{"formula": "orthorhombic Rb₂AgCdBr₅", "sg": "Cmc2₁, no. 36", "xc": "r²SCAN+rVV10", "electron density of states mass [m_e]": 0.38, "effective density of conduction states at 300 K [per cm³]": 5.9e+18, "distance to the next conduction band [eV]": 0.55, "hole mass [m_e]": 2.3, "hole density of states mass [m_e]": 3.5, "effective density of valence states at 300 K [per cm³]": 1.6e+20}
{"formula": "trigonal PbNpZrO₆", "sg": "P3̄1c, no. 163", "xc": "r²SCAN shifted to the HSE06 gap", "refractive index at long wavelengths": 2.19, "electronic permittivity": 4.79, "refractive index at 589 nm": 2.28, "birefringence at long wavelengths": 0.157, "birefringence at 589 nm": 0.166, "Abbe number": 16}